First-principles data

a-InGaZnO4 at a low density of 5.53 g/cm³, O atom (bonded to 1 In, 1 Ga and 1 Zn; 2.92 Å from the defect) at an O vacancy holding one H (charge -1; as H on metal; the missing O was bonded to 1 In, 2 Ga and 1 Zn; nearest metals Ga at 1.8 Å, In at 2.5 Å, Ga at 2.5 Å, Zn at 2.7 Å and Zn at 2.9 Å) by HSE06 on r2SCAN geometries (remark: such values missed their lab check; a learned potential made the glass; it may ionize in a larger cell; metals trap two of the electrons, and in HSE06 such forms are almost never as stable as charge +1; includes a lasting rearrangement of the glass) => quadrupole coupling C_Q of ¹⁷O -4.83 MHz
α-cristobalite SiO2(101) with 4.9 Q³ silanols/nm², O atom (in C6H15HfO3; bonded to C and Hf; one of 2 alike) of the adsorbed product of the step O-Hf(OiPr)3* + H2O → O-Hf(OH)(OiPr)2* + iPrOH (earlier: Hf(OiPr)4 monomer binds at O-H and loses OiPr as iPrOH), adsorbed at an areal density of 0.61/nm² by HSE06 ΔSCF on r2SCAN+rVV10 geometries (remark: its lab check passed, but had no case like this; the product may have lower forms) => core-level O 1s binding energy (from the vacuum level of the adsorbate-free surface, calibrated to one measured line) 536.80 eV, core-level O 1s binding-energy shift (relative to the substrate's own line) -1.16 eV